Computed values

| Crystal | Space group | Case | Theory | Remark | Result |
|---|---|---|---|---|---|
| gaseous InCl(NH2)2 | - | name: diamidochloroindium | G0W0@ωB97X-D3(BJ)//ωB97X-D3(BJ) | not checked against measurements | electron binding energy of occupied level 2, numbered downward from the highest with degenerate levels taken together 10.3 eV; electron binding energy of occupied level 3, numbered downward from the highest with degenerate levels taken together 11.2 eV; electron binding energy of occupied level 4, numbered downward from the highest with degenerate levels taken together 11.4 eV; electron binding energy of occupied level 5, numbered downward from the highest with degenerate levels taken together 12.1 eV; electron binding energy of occupied level 6, numbered downward from the highest with degenerate levels taken together 12.9 eV; electron binding energy of occupied level 7, numbered downward from the highest with degenerate levels taken together 15.1 eV |
| Si(110):H (1 H per top Si) | - | etch step (*Si)Si(OH)3 + H2O(g) → *SiH + Si(OH)4(g) (H2O breaking the last Si-Si back bond; once the site has reacted with 2 H2O), 1.25 nm² cell | r2SCAN+rVV10 | may include the relief of strain in an etched pit | newly formed Si–H bond distance in the product state 1.49 Å |
| AlN:B,Gd (12.5 and 12.5 cat%, respectively), layered hexagonal structure with the layers fixed flat | - | stress-free, one quasi-random Al36B6Gd6N48 cell | r2SCAN+rVV10 | - | V/N_cation 21.30 Å3; lattice parameter ratio c/a 1.278 |
| amorphous oxide with a metal composition of In:Ga:Zn = 1:1:2 | - | O atom (bonded to 1 In, 1 Ga and 1 Zn; 2.86 Å from the defect) at an O vacancy holding one H (charge -1; as H on metal; the missing O was bonded to 1 In, 1 Ga and 2 Zn; nearest metals In at 2.0 Å, Zn at 2.0 Å, Zn at 2.1 Å, Ga at 2.2 Å and Zn at 3.4 Å) | r2SCAN | not checked against measurements; a learned potential made the glass; metals trap two of the electrons, and in HSE06 such forms are almost never as stable as charge +1; without the cell's charged background, about 0.2 eV higher per unit of positive charge; with the core hole its sign may differ | O 1s binding energy shift in the initial-state approximation, relative to the O mean in the pristine film -0.26 eV; change in the atom's initial-state O 1s binding energy on introducing the defect -0.41 eV |
| water-induced Si–O bond scission in aqueous Si(OSiH₃)F₂-OSiH₃ (a molecular model of SiO₂) | - | 2 further explicit waters, in pure water, associative path | ωB97M-V/SMD//B3LYP-D4 | this method missed its lab check; in ωB97M-V/SMD it lies below a neighboring minimum, so is no barrier from that side | G_rel of the 3rd TS (H transfer, T = 25 °C, zero at separated reactants) 45.7 kJ mol⁻¹; G_rel of the 4th TS (Si–O bond-breaking step, 25 °C, separated reactants as reference) 44.8 kJ mol⁻¹ |
| amorphous oxide with a metal composition of In:Ga:Zn = 2:3:1 | - | Ga atom (bonded to 4 O; 3.93 Å from the defect) at an O vacancy (charge 0; the missing O was bonded to 2 Ga and 1 Zn; nearest metals Ga at 0.9 Å, Ga at 2.0 Å, Zn at 2.2 Å, Zn at 2.9 Å and Ga at 3.2 Å) | r2SCAN | such values missed their lab check; a learned potential made the glass; includes a lasting rearrangement of the glass | ⁷¹Ga quadrupolar coupling constant C_Q 13.2 MHz; η_Q 0.67 |
| wurtzite ZnO(101̄0) face after fluorination to 11.9 F atoms per nm² | - | O atom (bonded to C, and to 2 Zn of the surface) of intact adsorbed acetic acid, coverage 0.75 per nm² | r2SCAN on r2SCAN+rVV10 geometries | the surface is metastable, as it has a lower form | ground-state Bader charge of O -1.26 e; net Bader charge of the core-ionized oxygen atom, core-hole charge included -0.75 e; adsorbate Bader electron gain in the core-hole state (overstates charge transfer) 0.21 |
| formation of CH₃CHOH* and H* from CH₃CH₂OH* on the Ir(111) slab with Cp preadsorbed at a surface density of 1.9 nm⁻² | - | 1.61 nm² cell | rev-vdW-DF2 | this method missed its lab check on clean surfaces' barriers; the layer has a lower arrangement that the search missed; any barrier to entering the layer is left out | transition-state energy referenced to the vapor-phase reactant 0.02 eV |
| hydroxylated (001) surface of monoclinic HfO₂ with 7.6 bridging OH groups per nm² | - | band of the Hf-Cl stretch of Cl bonded to Hf (one mode per cell) at the reacting site after the step O-H* + O-HfCl3* → (O)2HfCl2* + HCl (earlier: HfCl4 binds at O-H and loses Cl as HCl; one surface proton had also moved), 1.1 nm² cell | rev-vdW-DF2 | the product may have lower forms | average length of the bonds undergoing the stretching vibration 2.367 Å |
| wurtzite AlN | P63mc | As on Al's site, net spin 1 μB at charge +1 and 0 μB at charge 0 | DD-r2SCAN | one charge is never the lowest (negative U); one vibration describes it poorly; other motions may carry the capture; such barriers missed their lab check, and real ones can be far lower | ΔE_b for e⁻ capture (Marcus), initial charge state +1 0.48 eV |
| hydroxylated α-Al₂O₃(0001) (5.1 terminal OH nm⁻², 5.1 bridging OH nm⁻²) | - | reaction O-H* + ZnEt2 → O-ZnEt* + C2H6 (first ligand exchange), 1.37 nm² cell | r2SCAN+rVV10 | charges from the smooth valence density | QTAIM charge on the reacting H atom at the transition state 0.47 e; QTAIM charge on the reacting Zn atom at the transition state 0.90 e; QTAIM charge on the reacting C atom at the transition state -0.47 e |
| amorphous Si3N4 with 4.3 NH2 and 4.3 NH per nm² | - | etch step (*N)3SiF + HF(g) → (*N)2SiF2 + *NH (HF breaking the Si-N back bond, with a neighbouring group of the surface as the proton's relay), at the Si that starts bonded to F at 1.61, N at 1.74, N at 1.74 and N at 1.75 Å, whose 1.74 Å bond breaks, 1.16 nm² cell | r2SCAN+rVV10 | a proton is already shared or passed in the adsorbed state; one patch of a glass that a learned potential made; one site of one small amorphous model; the saddle covers only a later part of the step; the surface is metastable, as it has a lower form | zero-point vibrational energy (ZPVE) correction to the barrier height from the adsorbed state -0.09 eV |
| homogeneous gas reaction in which Pt(CH₂CHCH₂)₂ and Si₂H₆ swap ligands to yield PtH(CH₂CHCH₂) and CH₂CHCH₂SiH₂SiH₃ | - | - | r2SCAN-D4//ωB97X-D3(BJ) | not checked against measurements; a lower saddle may exist | relative enthalpy ΔH of the singlet TS in step 1 of 2 at 298 K (separated reactants as zero) 19.5 kJ mol⁻¹ |
| α-cristobalite SiO₂(101) with 4.9 single silanols per nm², after adding 4.9 HCl per nm² | - | one impact of a neutral 50 eV Ar atom, incident along the normal, aimed at a point 0.1 Å from the highest Si atom, on a line that passes 1.42 Å from Cl 2.3 Å above the top and 0.07 Å from H 0.8 Å above the top, slab at 0 K, at the moment of the greatest force on the projectile | PBEsol on r2SCAN geometries | not checked against measurements; one trajectory, not a mean | potential energy change ΔE_pot from the resting slab and far-off projectile 12.16 eV |
| C grain-boundary diffusion in the (101̄1)[12̄10] symmetric tilt GB of HCP Ru | - | - | PBEsol | the same calculation in r2SCAN missed its lab check | diffusion barrier of interstitial C along [12̄10] 1.11 eV; diffusion barrier of interstitial C along [101̄2̄] 1.99 eV |
| amorphous oxide with a metal composition of In:Ga:Zn = 3:1:1 | - | H atom (of a hydroxyl; nearest O at 0.982 and 1.97 Å; its O has Ga at 1.99 Å (which has 6 O), In at 2.21 Å (5 O), In at 2.51 Å (6 O)) at interstitial H (charge +1; as a hydroxyl; nearest metals Ga at 2.4 Å, In at 2.6 Å, In at 2.7 Å, Zn at 2.8 Å and In at 3.0 Å) | r2SCAN | such values missed their lab check, which had only other elements; a learned potential made the glass | electric quadrupole coupling constant C_Q of the ²H nucleus 0.242 MHz; η_Q 0.10 |
| bare (111)-oriented rhodium surface | - | ordered monolayer of the amine C12H27N (R-NH2 → RNH2*, R = dodecyl), 5.36 molecules per nm², 1 per cell | rev-vdW-DF2 | this kind of calculation missed its lab check; such tilts were far too large | chain tilt with respect to the substrate normal 5 ° |
| orthorhombic Sb₂Se₃ | Pnma, No. 62 | boron at the selenium position, on the 4c site with 5 Sb neighbours at a mean 3.00 Å | HSE06 | an unsure finite-size correction | (5+/3+) defect level above the top of the valence band 0.37 eV; (5+/3+) defect level below the bottom of the conduction band 1.07 eV |
| monoclinic ZrO2 | P21/c | Cl on O's site next to N on O's site, charge +1, spin 1/2, on the O site with 3 Zr at a mean 2.09 Å and the O site with 3 Zr at a mean 2.09 Å, about C1 symmetry, nucleus: Zr with 6 O at 2.06 to 2.30 Å and 1 N at 2.16 Å, 2.16 Å from the atom with the most spin | DD-PBE0 on HSE06 geometries | this charge is never the stable one; the isotropic part is numerically unsure by about 3 MHz; the isotropic part lacks core polarization | ⁹¹Zr Fermi contact term A_iso 11.9 MHz |
| fourth first-order saddle point for rupture of the Si-N bond of the SiF₃-NHCH₃ cluster (a model of SiCN) by HF₂⁻ in aqueous solution | - | 3 further explicit waters, etchant at 1 mol/L, associative path; at this point: Si-N breaks | B3LYP-D4/C-PCM | - | length of the Si–N bond to the leaving group 2.925 Å; imaginary-mode frequency ν_i (magnitude) 101 1/cm |
| V_O with added F near the a-La₂O₃/a-SiO₂ interface | - | 2.4 Å into the amorphous La2O3 from interface 1 | r2SCAN | one site in one model; a lower structure may be missing; not checked against measurements | energy change on passivation, atoms exchanged with F₂ molecules, Fermi level at midgap of amorphous La₂O₃ (negative if exothermic) -5.64 eV; energy of reaction for passivation from HF with 1/2 H₂ given off, Fermi energy at midgap of amorphous La₂O₃ (negative = exothermic) -2.82 eV |
| A-La₂O₃ | - | complex formed by aluminum at the lanthanum position and yttrium at the lanthanum position, charge +1, spin 1/2, about C1 symmetry, nucleus: La with 7 O at 2.35 to 2.69 Å, 2.6 Å from the atom with the most spin | PBEsol on HSE06 geometries | a lower, rearranged state exists; the isotropic part lacks core polarization | A_iso(¹³⁹La) -25.5 MHz; axial component T of the ¹³⁹La A-tensor (A∥ = a_iso + 2T) 5.16 MHz |
| interface-adjacent In vacancy in the Al₂O₃/In₀.₅Ga₀.₅As(001) heterostructure with a cation-terminated In₀.₅Ga₀.₅As surface | - | 9.3 Å into the In0.5Ga0.5As from interface 2, the lower cation-terminated (001) face of In0.5Ga0.5As against Al2O3, at a site bonded to 4 As, Fermi level at the VBM of In0.5Ga0.5As, against tetragonal In | r2SCAN | one site in one model; not checked against measurements | defect formation energy E_f for q = -1 3.54 eV; defect formation energy E_f for q = -2 3.72 eV; defect formation energy E_f for q = -3 4.18 eV |
| clean InAs (110) | - | reaction SiH4(g) → SiH3* + H* (dissociative adsorption; SiH3 goes to the As atom and H to the In atom) at two bonded surface atoms (bare In and bare As), 1.57 nm² cell | RPBE//r2SCAN+rVV10 | not checked against measurements | ΔE_ads before reaction (negative if bound) 0.15 eV; overall reaction energy, from the separated reactants to the product 1.27 eV; reaction energy at the most stable site found, from separated reactants to product 0.17 eV |